Simulation summary

With r2SCAN+rVV10, we obtain for fcc Cu(100) deposited on fcc Pt(100) a work of separation of 4.16 J/m², a shortest distance across of 2.44 Å and a contact potential of -1.26 eV.

With r2SCAN+rVV10, we obtain for bcc Na(100) deposited on cubic KZnF₃(100) (remark: this method failed a lab check: work of separation) a work of separation of 1.08 J/m².

With r2SCAN+rVV10, we obtain for orthorhombic P(010) deposited on pyrite-type RuTe₂(110) a work of separation of 0.434 J/m², a shortest distance across of 2.32 Å and an interface dipole of -0.102 eV.

Calculations on palmierite-type Ba₃V₂O₈(0001) deposited on rhombohedral Ba₃Nb₂O₈(0001) with r2SCAN+rVV10 yield a work of separation of 1.48 J/m², a shortest distance across of 2.73 Å and an interface dipole of 0.101 eV.

Calculations on cubic Ir(111) deposited on cubic HoTl(111) with r2SCAN+rVV10 yield a work of separation of 3.80 J/m², a shortest distance across of 2.70 Å and a contact potential of 2.67 eV.

With r2SCAN+rVV10, we obtain for Fd-3m ScNi2(111) on Pnma IrSi(101) a work of separation of 4.13 J/m², a shortest distance across of 2.14 Å and a contact potential of -0.468 eV.

Calculations on trigonal CaMg₂N₂(0001) deposited on trigonal MgAl₂C₂(0001) with r2SCAN+rVV10 yield a work of separation of 2.13 J/m², a shortest distance across of 2.28 Å and an interface dipole of -1.99 eV.

Calculations on Ru(0001) on top of rock salt-type ZrN(001) with r2SCAN+rVV10 yield a work of separation of 3.41 J/m², a work of adhesion (at most twice the metal's surface energy) of 3.41 J/m², a contact angle of 87.0 degrees and a spacing of 2.37 Å.

With r2SCAN+rVV10, we obtain for orthorhombic MoO₃(100) deposited on chalcopyrite CuAlTe₂(001) a work of separation of 0.130 J/m², a shortest distance across of 3.13 Å and an interface dipole of 1.45 eV.

Calculations on orthorhombic Cu₂SnTe₃(121) deposited on rhombohedral CaCO₃(101̄1) with r2SCAN+rVV10 (remark: this method failed a lab check: work of separation) yield a work of separation of 0.382 J/m².

With r2SCAN+rVV10, we obtain for trigonal La₂O₂S(011̄1) deposited on double perovskite Ca₃WO₆(001) a work of separation of 1.23 J/m², a shortest distance across of 2.26 Å and an interface dipole of 0.730 eV.

Calculations on tetragonal TiAl(110) deposited on cubic BaSnO₃(100) with r2SCAN+rVV10 (remark: this method failed a lab check: work of separation) yield a work of separation of 3.09 J/m².

Calculations on rock-salt LiF(100) deposited on orthorhombic Sr₂Sn(001) with r2SCAN+rVV10 yield a work of separation of 0.324 J/m², a shortest distance across of 2.70 Å and an interface dipole of -1.37 eV.

With r2SCAN+rVV10, we obtain for P63/mmc MoSe2(0001) on R-3m Ba3V2O8(0001) a work of separation of 0.331 J/m², a shortest distance across of 3.58 Å and an interface dipole of 0.447 eV.

Calculations on bcc Ta(100) deposited on cubic ZnS(100), fit 2 with r2SCAN+rVV10 (remark: this method failed a lab check: work of separation) yield a work of separation of 3.05 J/m².

Calculations on Pmmn RuB2(001) on F-43m ZnS(110), fit 2 with r2SCAN+rVV10 (remark: this method failed a lab check: work of separation) yield a work of separation of 1.28 J/m².

With r2SCAN+rVV10, we obtain for hexagonal WC(112̄0) deposited on orthorhombic NiSi(001), fit 4 a work of separation of 4.79 J/m², a shortest distance across of 1.93 Å and a contact potential of 0.292 eV.

With r2SCAN+rVV10, we obtain for Fm-3m LiF(100) on F-43m CdSe(110), fit 2 a work of separation of 0.180 J/m², a shortest distance across of 2.47 Å and an interface dipole of -0.711 eV.

With r2SCAN+rVV10, we obtain for Cmcm Y3Ge4(001) on Fm-3m MgO(100) (remark: this method failed a lab check: work of separation) a work of separation of 0.658 J/m².

Calculations on cubic NaCl(100) deposited on tetragonal PtS(110), fit 2 with r2SCAN+rVV10 yield a work of separation of 0.307 J/m², a shortest distance across of 2.61 Å and an interface dipole of -1.19 eV.

With r2SCAN+rVV10, we obtain for cubic YMg(100) deposited on TiSi₂(111) [Fddd] a work of separation of 3.03 J/m², a shortest distance across of 2.67 Å and a contact potential of -1.57 eV.

With r2SCAN+rVV10, we obtain for Fm-3m Li2S(111) on P-3m1 CaZn2P2(0001) a work of separation of 1.04 J/m², a shortest distance across of 2.45 Å and an interface dipole of -2.42 eV.

Calculations on cubic BaF₂(110) deposited on orthorhombic BaNb₂O₆(010) with r2SCAN+rVV10 yield a work of separation of 0.654 J/m², a shortest distance across of 2.15 Å and an interface dipole of -1.61 eV.

With r2SCAN+rVV10, we obtain for cubic ScS(100) deposited on cubic TbHg(100) a work of separation of 2.15 J/m², a shortest distance across of 2.66 Å and a contact potential of -0.661 eV.

With r2SCAN+rVV10, we obtain for cubic NbC(100) deposited on tetragonal CuAl₂(110) a work of separation of 1.68 J/m², a shortest distance across of 2.07 Å and a contact potential of -0.735 eV.

With r2SCAN+rVV10, we obtain for I4/mmm Ba2ZrO4(001) on P63mc CdSe(10-10) a work of separation of 0.713 J/m², a shortest distance across of 2.18 Å and an interface dipole of -2.67 eV.

Calculations on tetragonal TiSb₂(110) deposited on monoclinic SrSiO₃(101̄) with r2SCAN+rVV10 (remark: this method failed a lab check: work of separation) yield a work of separation of 0.842 J/m².

With r2SCAN+rVV10, we obtain for cubic Ba₃SnO(100) deposited on L12 NbRh₃(100), fit 2 a work of separation of 2.57 J/m², a shortest distance across of 2.79 Å and a contact potential of -1.65 eV.

With r2SCAN+rVV10, we obtain for C15 ZrW₂(110) deposited on cubic PbSe(110) (remark: this method failed a lab check: work of separation) a work of separation of 2.52 J/m².

Calculations on P-6m2 WN(10-10) on Fm-3m CaTe(100) with r2SCAN+rVV10 (remark: this method failed a lab check: work of separation) yield a work of separation of 0.567 J/m².

With r2SCAN+rVV10, we obtain for rhombohedral Al₂O₃(011̄2) deposited on tetragonal CuInSe₂(101) a work of separation of 0.459 J/m², a shortest distance across of 2.22 Å and an interface dipole of -0.941 eV.

With r2SCAN+rVV10, we obtain for tetragonal Pt₃Ge(101) deposited on trigonal MgO₂H₂(0001) (remark: this method failed a lab check: work of separation) a work of separation of 0.484 J/m².